| Compound | System | Method | Remark | Bonded In–C distance [angstrom] | Shortest In(adsorbate)–O(surface) bond length [angstrom] | Distance from In to the farthest surface O atom bonded to it [angstrom] | z coordinate relative to the highest non-hydrogen atom of the slab without adsorbate [angstrom] |
|---|---|---|---|---|---|---|---|
| α-quartz SiO2(10-10) with 7.6 vicinal silanols per nm² | In atom (in C2H6In; bonded to 2 C, and to 2 O of the surface) of the adsorbed product of the step O-H* + InMe3 → O-InMe2* + CH4, coverage 0.76 per nm² | r2SCAN+rVV10 | the product may have lower forms | 2.14 | 2.14 | 2.37 | 1.4 |